With r²SCAN, we obtain for PbPtTe [P213] a net moment of 0.0 μB/atom.

Calculations on hexagonal BaAuP [P63/mmc] with r2SCAN+rVV10 yield a net moment of 0.0 μB/atom.

Calculations on monoclinic CsS2O3 [C2] with r2SCAN+rVV10 yield a net moment of 0.0 μB/atom.

With r²SCAN, we obtain for PmInSe2 [R-3m] (remark: 4f moments left out) a net moment of 0.0 μB/atom.

With r²SCAN, we obtain for trigonal BaIr2AsP [P31] a net moment of 0.0 μB/atom.

With r2SCAN+rVV10, we obtain for BiPaO4 [R-3m] a net moment of 0.0 μB/atom.

Calculations on triclinic Cs2Te4O9 [P1] with r²SCAN yield a net moment of 0.0 μB/atom.

With r2SCAN+rVV10, we obtain for beta-CsPbBr3 a net moment of 0.0 μB/atom.

With GGA-PBEsol, we obtain for tetragonal Zr2Ag [I4/mmm] a net moment of 0.0 μB/atom.

Calculations on trigonal Y2O2Se [P-3m1] with HSE06+D3 yield a net moment of 0.0 μB/atom.

Calculations on BaAl2TeI6 [P-1] with r2SCAN+rVV10 yield a net moment of 0.0 μB/atom.

Calculations on monoclinic KInS2 [C2/c] with r2SCAN+rVV10 yield a net moment of 0.0 μB/atom.

Calculations on orthorhombic Ga4As3SCl [Pmn21] with vdW-DF3-opt2 yield a net moment of 0.0 μB/atom.

Calculations on rhombohedral BaPb2P2 [R-3m] with r²SCAN yield a net moment of 0.0 μB/atom.

With r²SCAN, we obtain for trigonal Ca2H2Te [P-3m1] a net moment of 0.0 μB/atom.

Calculations on orthorhombic Na9Li16Lu6Ir5 [Pmm2] with r²SCAN yield a net moment of 0.0 μB/atom.

Calculations on tetragonal Cd6Se5Br2 [I-4m2] with r2SCAN+D4 yield a net moment of 0.0 μB/atom.

Calculations on Cs8Hf4SbF21 [P3m1] with r²SCAN yield a net moment of 0.0 μB/atom.

Calculations on cubic Ir3PtBe4 [Im-3m] with r²SCAN yield a net moment of 0.0 μB/atom.

With HSE, we obtain for monoclinic Hg2Ge2O5 [C2/m] a net moment of 0.0 μB/atom.

Calculations on orthorhombic ScNiSi [Pnma] with r2SCAN+rVV10 yield a net moment of 0.0 μB/atom.

With r2SCAN+rVV10, we obtain for monoclinic BaPbO2 [C2/c] a net moment of 0.0 μB/atom.

Calculations on cubic FeN [F-43m] with r²SCAN yield a net moment of 0.0 μB/atom.

Calculations on rhombohedral Tl3AsSe3 [R3m] with r2SCAN+rVV10 yield a net moment of 0.0 μB/atom.